Calculated properties

compound, symmetry, system, functional, remark, result
Nb-Cu compound NbCu2, I4/mmm, on the lattice of NbNi2, HSE06, -, density of states within about 0.2 eV of the Fermi level 0.362 states/eV per atom; mean Fermi velocity 6.088 10⁵ m/s
ZrZn2Si (zirconium zinc silicide), P4/mmm, on the lattice of TiZn2Si, LDA, -, density of states within about 0.2 eV of the Fermi level 0.232 states/eV per atom; mean Fermi velocity 8.640 10⁵ m/s
Mo2GaC, P-6m2, -, mBEEF, -, density of states within about 0.2 eV of the Fermi level 0.546 states/eV per atom; mean Fermi velocity 3.949 10⁵ m/s
Ti-Cu compound Ti2Cu, I4/mmm, -, MS2, -, density of states within about 0.2 eV of the Fermi level 0.477 states/eV per atom; mean Fermi velocity 3.499 10⁵ m/s
Ta-Co compound TaCo, Cmcm, -, LDA, -, density of states within about 0.2 eV of the Fermi level 0.536 states/eV per atom; mean Fermi velocity 2.862 10⁵ m/s
Nb-V-Cr compound Nb3V2Cr, Cmmm, +1.2% biaxial strain in the (001) plane, LAK, -, density of states within about 0.2 eV of the Fermi level 1.349 states/eV per atom
LaBr2, R3m, "+2.4% biaxial strain in the (0001) plane, other dimensions held", r2SCAN+D3(BJ), "doubtful: the average over energy may be far from the value at the Fermi level itself, and can even change the other way", density of states within about 0.2 eV of the Fermi level 1.539 states/eV per atom
V2Pd, P4/nmm, -, r2SCAN-L, -, density of states within about 0.2 eV of the Fermi level 0.908 states/eV per atom
La-Rh-Zn compound LaRh2Zn4, I4/mmm, on the lattice of LaRh2Cu4, r2SCAN+SOC, -, density of states within about 0.2 eV of the Fermi level 0.526 states/eV per atom
MgGaP (magnesium gallium phosphide), P4/nmm, -, LDA (VWN), -, density of states within about 0.2 eV of the Fermi level 0.378 states/eV per atom
Ag3BiTe4, I4/mmm, -, r2SCAN, -, density of states within about 0.2 eV of the Fermi level 0.569 states/eV per atom
MgZr4SiC2, P-6m2, -, LDA, -, density of states within about 0.2 eV of the Fermi level 0.597 states/eV per atom
Mg-Ru-Cd compound Mg2RuCd, Imm2, on the lattice of Mg2RuIn, r2SCAN, -, "density of states within about 0.2 eV of the Fermi level 0.516 states/eV per atom; mean Fermi velocity 4.780 10⁵ m/s; Drude plasma energy (mean over directions) 4.523 eV; resistivity times mean free path, ρλ (mean over directions) 12.63 10⁻¹⁶ Ω m²"
Nb-Ti-Zn-In compound NbTiZnIn, P4mm, -, HISS, -, density of states within about 0.2 eV of the Fermi level 0.370 states/eV per atom; mean Fermi velocity 5.338 10⁵ m/s
Cr-Mn compound Cr2Mn, Cmcm, +1.6% biaxial strain in the (010) plane, PBEsol, -, "density of states within about 0.2 eV of the Fermi level 1.236 states/eV per atom; energy relative to the unstrained cell 7.917 meV/atom; mean in-plane stress, positive in tension 7.135 GPa"
Hf2Ta3N4 (hafnium tantalum nitride), P-3m1, -, LDA, -, density of states within about 0.2 eV of the Fermi level 0.339 states/eV per atom
D022 tantalum trialuminide, -, "+2% biaxial strain in the (001) plane, other dimensions held", PBEsol, -, "density of states within about 0.2 eV of the Fermi level 0.180 states/eV per atom; mean Fermi velocity 3.146 10⁵ m/s; energy relative to the unstrained cell 13.32 meV/atom; mean in-plane stress, positive in tension 6.517 GPa"
L12 Cu3Al, Pm-3m, -, r2SCAN, -, density of states within about 0.2 eV of the Fermi level 0.288 states/eV per atom; mean Fermi velocity 11.18 10⁵ m/s
Cd3SnS4, P4/mmm, on the lattice of Pb3SnS4, PBEsol, -, density of states within about 0.2 eV of the Fermi level 0.119 states/eV per atom
ZnY3C, Pm-3m, -, HISS, -, density of states within about 0.2 eV of the Fermi level 0.958 states/eV per atom
Ni-Ag compound Ni2Ag5, C2/m, -, HSEsol+SOC, -, density of states within about 0.2 eV of the Fermi level 0.297 states/eV per atom
TaGa2Al3, P-4m2, -, LDA (VWN), -, density of states within about 0.2 eV of the Fermi level 0.435 states/eV per atom
NiAs-type vanadium monosulfide, P6_3/mmc, -, TPSS, -, density of states within about 0.2 eV of the Fermi level 0.799 states/eV per atom; mean Fermi velocity 3.476 10⁵ m/s
MoTiSe2Te2, P2/m, on the lattice of HfTiSe2Te2, LDA (VWN), -, density of states within about 0.2 eV of the Fermi level 0.949 states/eV per atom; spin polarisation near the Fermi level 1.43 %; largest spin moment on one atom 0.439 μB
Hf-Zr-Cu compound HfZr2Cu, P4/mmm, on the lattice of HfZr2Ag, HSE06, -, density of states within about 0.2 eV of the Fermi level 0.541 states/eV per atom; mean Fermi velocity 3.022 10⁵ m/s
ZnNb4SiC2, P-6m2, -, PBEsol, -, density of states within about 0.2 eV of the Fermi level 0.437 states/eV per atom; shear modulus (Hill average) 95.23 GPa; Young's modulus (Hill average) 244.8 GPa; elastic constant C11 303.9 GPa; elastic constant C12 126.8 GPa; elastic constant C13 148.6 GPa
molybdenum phosphide, P-6m2, +0.8% uniaxial strain along [1-100], PBEsol, -, "density of states within about 0.2 eV of the Fermi level 0.395 states/eV per atom; mean Fermi velocity 6.178 10⁵ m/s; energy relative to the unstrained cell 0.750 meV/atom; uniaxial stress, positive in tension 2.275 GPa"
Nb-W-Al compound NbWAl, Fmm2, -, r2SCAN+SOC, -, density of states within about 0.2 eV of the Fermi level 0.407 states/eV per atom
dicobalt silicide, P-62m, on the lattice of Pd2Si, r2SCAN, -, density of states within about 0.2 eV of the Fermi level 0.309 states/eV per atom; spin polarisation near the Fermi level -28.71 %; largest spin moment on one atom 1.864 μB
dinickel boride, I4/mcm, "+2.4% uniaxial strain along [001], other dimensions held", HISS, -, "density of states within about 0.2 eV of the Fermi level 0.329 states/eV per atom; energy relative to the unstrained cell 5.866 meV/atom; uniaxial stress, positive in tension 9.111 GPa"
Ti3MoSi2 (titanium molybdenum silicide), Fmm2, +2% uniaxial strain along [010], rVV10, -, "density of states within about 0.2 eV of the Fermi level 0.817 states/eV per atom; energy relative to the unstrained cell 4.928 meV/atom; uniaxial stress, positive in tension 5.273 GPa"
Ce-Ag-Cd compound CeAg2Cd, Fm-3m, -, r2SCAN, -, density of states within about 0.2 eV of the Fermi level 0.989 states/eV per atom; mean Fermi velocity 3.710 10⁵ m/s; spin polarisation near the Fermi level 8.47 %; largest spin moment on one atom 1.056 μB